Calculated properties

compound & space group & case & theory & remark & result \\
\hline
antipolar orthorhombic (Pbca) HfO2 with Y on 6.25% of the cation sites and compensating vacancies on 1.56% of the O sites & - & clamped to the polar phase's (001) plane at -3% biaxial strain, in its own lowest orientation, one quasi-random Hf30Y2O63 cell & r²SCAN+rVV10 & not checked against measurements & relative energy with respect to the ferroelectric Pca2_1 film -85.3 meV per formula unit \\
amorphous In-Ga-Zn-O (In:Ga:Zn = 3:1:1) & - & In atom (bonded to 5 O; 2.47 Å from the defect) at an O vacancy (charge +2; the missing O was bonded to 4 In; nearest metals In at 2.2 Å, In at 2.4 Å, In at 2.5 Å, In at 2.8 Å and Zn at 3.3 Å) & r²SCAN & not checked against measurements; a learned potential made the glass; includes a lasting rearrangement of the glass; without the cell's charged background, about 0.2 eV higher per unit of positive charge; with the core hole its sign may differ & initial-state ΔBE(In 1s) vs. the In mean in the defect-free film -0.54 eV; In 1s binding energy shift without final-state effects, relative to the same atom in the absence of the defect -0.11 eV \\
HfZrO$_{4}$ & Pc, monoclinic & complex formed by substitutional Ti on the Hf site and substitutional Sr on the Hf site, polar orthorhombic phase, Hf and Zr in alternate (001) planes, charge -2, atom: O with 1 Ti at 1.79 Å, 1 Zr at 2.20 Å and 1 Sr at 2.45 Å, 1.8 Å from the defect & r²SCAN ΔSCF & such values missed their lab check & O 1s core-level shift relative to the same site in the perfect crystal -0.38 eV; O 1s core-level shift with respect to the site-averaged pristine bulk value -0.60 eV; initial-state component of the oxygen 1s XPS chemical shift, referenced to the same crystallographic site in the defect-free host -0.04 eV; final-state term of the O 1s CLS (referenced to the equivalent site in the defect-free bulk) -0.34 eV \\
cubic OsSi & Pm$\bar{3}$m, cubic & freestanding 0.21 nm thick membrane with (110) surface orientation, made, 1 monolayer & r²SCAN & not checked against measurements; magnetic here, unlike the bulk, perhaps spuriously & energy per atom relative to the bulk crystal at 0 K 1.677 eV/atom; energy relative to bulk, normalised to the nominal surface area (T = 0 K) 2.20 J/m^2 \\
polar orthorhombic HfO$_{2}$ & Pca2$_{1}$, orthorhombic & complex formed by substitutional N on the O site and substitutional N on the O site, q = +3, S = 1/2, 3-fold and 4-fold coordinated O sites with mean Hf–O distances of 2.10 and 2.18 Å, approximate C1 symmetry & r²SCAN on HSE06 geometries & the electron may be partly the host's own & net spin magnetization summed over all Hf sites 0.10 electrons; net spin magnetization summed over all N sites 0.76 electrons; net spin magnetization summed over all O sites 0.14 electrons \\
RuCl₂(CO)₃* dissociation into RuCl(CO)₃* and Cl* on Al-terminated RuAl(100) with 13.0 preadsorbed H atoms per nm² & - & supercell area of 1.07 nm² & harmonic transition-state theory on r²SCAN+rVV10//rev-vdW-DF2 & the same calculation in rev-vdW-DF2 missed its lab check on clean surfaces' barriers; the layer rearranges into a higher form than its reference, and a lower one may exist; any barrier to entering the layer is left out; may be too fast, as any rise to the separated fragments isn't counted & log₁₀ of the reaction probability per gas-surface collision at 300 °C, without blocking by the layer 0.0 \\
H$_{2}$* → 2 H* on silicon-terminated tetragonal WSi$_{2}$(112) precovered with 9.6 chlorine atoms per square nanometre & - & 1.24 nm² surface supercell & rev-vdW-DF2 & this method missed its lab check on clean surfaces' barriers; the surface itself rearranges; the layer rearranges into a lower form than its reference; the barrier may be far too high, as the path may not begin at the reactant's lowest pose; the saddle has no imaginary mode on a rigid slab; counts from the reactant's rearranged layer; the search may have missed a lower arrangement of the layer; may include a further rebuilding of the surface; DFT didn't follow the whole path & E$_{a}$ of the reverse step, with the products adsorbed apart as the reference 0.82 eV \\
InGaZnO$_{4}$ & - & primary knock-on oxygen atom, layered Ga/Zn-ordered phase, b < a < c, coordinated to 1 Ga + 3 In, 182 atoms, T = 0 K, direction [-1 0.49 -0.37] at 60° to the closest bond, passing 0.8 Å from the Zn atom 3.7 Å along the path, one run at 20.6 eV recoil & r²SCAN molecular dynamics & - & final PKA displacement 2.6 angstrom \\